GaN, complex of a F interstitial defect and a F interstitial defect, charge -1, Cs symmetry, atom: the defect's F with the longer distance to its nearest Ga, with 3 Ga and 1 N as neighbours / r2SCAN / on-site force constant along the stiffest axis (all other atoms fixed): 16.3 eV/Å² / second-largest eigenvalue of the single-atom Hessian (all other atoms frozen): 9.21 eV/Å² / smallest eigenvalue of the on-site force-constant matrix with all other atoms held fixed: 6.41 eV/Å²